CH(ads) → C(ads) + H(ads) on Ru(10-15)
functional: optB88-vdW//rev-vdW-DF2
remark: the same calculation in rev-vdW-DF2 missed its lab check
activation barrier from the adsorbed reactant: 0.93 eV

the reaction Mo(CH3C(O)CHC(CH2)O)* → Mo* + CH3C(O)CHC(CH2)O* on Mo(321)
functional: RPBE//rev-vdW-DF2
activation barrier from the adsorbed reactant: 1.14 eV